substitutional Mo on the Co site at the coincidence-site interface of Si-terminated CoSi2(111) and β-Si3N4(0001), one solute atom per 0.49 nm², matched at 4:1 surface cells, rotated by 0°, Si3N4 strained by -1.2% and -1.2%
functional: r2SCAN
remark: not checked against measurements; an idealized interface, with no sites tried inside the Si3N4; depends on the coverage, as the cell is narrow; the fracture surfaces are metastable
free-surface segregation energy from its most stable form, off the lattice sites beside an empty Co site, in bulk CoSi2 (negative if bound) (solute on the CoSi2 fracture surface): -0.83 eV